Simulation summary

According to HSE06 on r2SCAN geometries, an O atom (bonded to 3 In; 2.86 Å from the defect) at interstitial H (charge -1; as H on metal; nearest metals In at 1.8 Å, In at 2.0 Å, In at 3.1 Å, In at 3.2 Å and In at 3.2 Å) in amorphous In2O3 (remark: such values missed their lab check; a learned potential made the glass; usually not the lowest form at this charge) has an oxygen-17 quadrupolar coupling C_Q of 5.84 MHz.
According to DFT-LDA, the PtSSe/PtS$_2$ heterobilayer (PtSSe on top, ordered S-Pt-Se from the bottom) under interlayer sliding from AbC AbC to AbC BcA stacking (stacking written from the bottom layer up, anion sites capitalized, lattice mismatch fully accommodated by strain) (remark: not checked against measurements) has a cell parameter a of 3.555 Å, a change in the electrostatic potential jump, upper minus lower vacuum of 22.8 mV, a switchable 2D polarization (half the absolute change in out-of-plane dipole moment per unit area) of 0.101 pC/m, a ΔE$_{slide}$ out of AbC AbC stacking of 131.33 meV per unit cell, a sliding energy barrier per unit area, starting from AbC AbC stacking of 11.998 meV/Å^2 and a barrier for layer sliding away from the AbC BcA registry of 4.08 meV per unit cell.
According to HSE06 on r2SCAN geometries, a Zn atom (bonded to 4 O; 3.32 Å from the defect) at interstitial H (charge -1; as H on metal; nearest metals Zn at 1.9 Å, In at 1.9 Å, Zn at 2.2 Å, Zn at 2.5 Å and Zn at 3.2 Å) in amorphous In-Ga-Zn-O (In:Ga:Zn = 1:1:4) (remark: such values missed their lab check; a learned potential made the glass; usually not the lowest form at this charge; includes a lasting rearrangement of the glass) has a ⁶⁷Zn quadrupolar coupling constant C_Q of 13.7 MHz.
According to transition-state theory on RPBE//r2SCAN+rVV10, the etch step *NH2 + *NH → *N + NH3(g) (NH3 forming from NH2 and a neighbouring NH; once the site has reacted with 3 HBr) on bare (10-10)-oriented AlN substrate (0.93 nm² surface cell) (remark: not checked against measurements; the initial surface may have a lower form; the products lie above the transition state) has a decadic logarithm of the rate coefficient in s⁻¹ for passage over the barrier at 25 °C of -33.8, a decadic logarithm of the rate coefficient in s⁻¹ for passage over the barrier at 250 °C of -13.5 and a decadic logarithm of the rate coefficient in s⁻¹ for passage over the barrier at 600 °C of -2.6.
At the ωB97X-D3(BJ) level, an intermediate of the gas-phase protolysis TaI5 + (CH3)2NNH2 → Ta(CH3N(CH3)NH)I4 + HI (singlet state, with the old H-N and the new Ta-N as its only reacting bonds) shows a d(H–I) for the bond formed by the reaction of 2.12 Å and a H-I Mayer bond order (bond formed by the reaction) of 0.55.
At the RPBE on r2SCAN+rVV10 geometries level, a short-circuited Mo(110)/wurtzite Al$_{0.67}$Sc$_{0.33}$N(0001)/Mo(110) capacitor (8 cation planes thick, ordered alloy with zigzag chains of the rarer cation, bcc Mo strained to fit the film, abrupt single-domain model, with Ru in place of the metal of the electrode's first plane at its top interface, polarized away from the top interface) (remark: not checked against measurements; an electrode reconstructed) shows a normal component of the electric field within the film (negative if directed against the polarisation) of -1.1 MV/cm.
At the PBEsol + Landauer transport level, the fcc Rh Σ9 (114)[1-10] symmetrical tilt grain boundary containing Co (occupying Rh lattice sites, 3.26 solutes per nm²) (remark: the same calculation in r2SCAN missed its lab check on pure metals' clean boundaries; the functionals differ widely on the added resistance; what a magnetic solute adds depends strongly on the functional; may not be converged) shows a spin-up areal resistance of 0.905 fΩ m² and a spin-down RA product of 0.917 fΩ m².
According to r2SCAN+rVV10, a short-circuited IrAl(110)/ZrO$_2$(001)/IrAl(110) capacitor with a ferroelectric Pca2_1 film (8 cation planes thick, CsCl-type IrAl strained to fit the film, abrupt single-domain model, polarization counted from cubic fluorite, polarized from bottom to top, with one O moved from the film's outermost layer into the electrode at the top interface, one per 80 Å², neutral cell, planes counted from the interface that the polarization points away from) (remark: not checked against measurements) has a N(E$_F$) in cation plane 7 of 0.0051 per eV per cation and a N(E$_F$) in cation plane 8 of 0.098 per eV per cation.